Computed values

211 MAX phase Nb2AlC, Cr_Al, substitution level 1/8 by GGA-PBEsol -> D(E) averaged from about 0.4 eV below to about 0.4 eV above E_F 0.430 states/eV per atom, spin polarization around the Fermi energy 2.24 %, net magnetic moment of the simulation cell (spin only) 2.732 Bohr magnetons, highest spin magnetic moment among all atomic sites 2.971 Bohr magnetons
monoclinic CsGaSe2 in C2/c, no. 15, Sn_Ga, substitution level 1/8 by WC (remark: doubtful: it includes the strain energy of another functional's geometry) -> ΔE_sub 1.4 eV
hexagonal BeZn2STe2 in P6_3mc, no. 186, Se_S, substitution level 1/8 by HISS -> computed largest energy gap near the Fermi level 1.891 eV, computed energy gap between occupied and unoccupied states 1.891 eV
GaAl3As3Sb in P3m1, neutral Al-on-Sb antisite, 32-atom cell, from the pure elements by DFT-LDA (remark: doubtful: it includes the strain energy of another functional's geometry) -> formation energy 1.7 eV
cubic VGe in P2_13, no. 198 by WC (remark: doubtful: it includes the strain energy of another functional's geometry) -> ΔH_f -0.3 eV atom⁻¹
tetragonal CrRh2(110) slab in I4/mmm, no. 139, film 9.4 angstroms in thickness by vdW-DF-C09 (remark: doubtful: it includes the strain energy of another functional's geometry) -> surface energy σ 3.2 J/m^2
monoclinic GaAl6P6Sb in Cm, no. 8, In_Al (site 4 of 6), substitution level 1/18 by r²SCAN -> cell parameter a 6.822 Å, b-axis lattice constant 3.939 Å, c 22.80 Å, doped-site bond distance d_avg, averaged over the 4 nearest neighbours 2.638 Å, volumetric strain based on volume per atom 0.825 %
Au3Ag8, thin film exposing the (100) face, film thickness ~9 Å, {510}-oriented with respect to the parent cubic axes, Pd in place of the outermost Ag by HSE -> electron work function 4.4 eV
monoclinic TaWMo2N4 in C2, no. 5, W_Mo (q = 0) (site 2 of 2), vs. pure elements, 24 atoms/cell by GGA-PBEsol -> formation energy 0.4 eV
SrLa2Cu6, thin film exposing the (10-10) face, approximately 13 Å in thickness, {11-20}-oriented in the parent hexagonal frame, lithium in place of the outermost copper by r²SCAN -> D(E) averaged from about 0.2 eV below to about 0.2 eV above E_F 0.693 states/eV per atom, spin polarization around the Fermi energy 5.25 %, highest spin magnetic moment among all atomic sites 0.189 Bohr magnetons
scheelite-type BaWO4 in I41/a, Lu substituting for Ba, 1 in 4 by r2SCAN+SOC (remark: doubtful) -> net magnetic moment of the simulation cell (spin only) 0.955 Bohr magnetons
monoclinic Na2Li3RuO4 in C2, no. 5 by HSE -> cell volume per atom 12 Å³ per atom